First-principles data

HISS gives interstitial hydrogen in amorphous indium niobium oxide (In:Nb = 5:1) (remark: a learned potential made the glass; not checked against measurements; single trapped electrons weren't searched, and may be lower in hybrids) a standard deviation of ε(+1/-1) across sites (hydride only for q = -1) of 0.21 eV. HSE06 (relaxed in HSE06) predicts that F_O in a-Ga2O3 (remark: a learned potential made the glass; not checked against measurements) has a std. dev. of the charge-state transition level ε(+1/-1) over sites of 0.18 eV.